Calculated properties

We ran r2SCAN meta-GGA on dilute-limit Y incorporation in Ti6CN2 (P42/mnm) and found that its solution energy of Y relative to its pure element is 2.03 eV, its heat of solution of yttrium at its solubility limit is 2.03 eV and its volume change per Y solute atom is 10.9 Å3.
We ran r2SCAN meta-GGA on dilute-limit Y incorporation in MgZr2N (R-3m) and found that its solution energy of Y relative to its pure element is -0.09 eV, its heat of solution of yttrium at its solubility limit is 0.32 eV and its volume change per Y solute atom is 4.5 Å3.
We ran r2SCAN meta-GGA on dilute-limit Y incorporation in ZrMoN (P4/nmm) and found that its solution energy of Y relative to its pure element is -2.02 eV, its heat of solution of yttrium at its solubility limit is 0.75 eV and its volume change per Y solute atom is 4.3 Å3.
We ran r2SCAN meta-GGA on a dilute Y solute in HfTi2N4 (Cmcm) and found that its solution energy of Y relative to its pure element is -2.89 eV, its heat of solution of yttrium at its solubility limit is 1.34 eV and its volume change per Y solute atom is 5.0 Å3.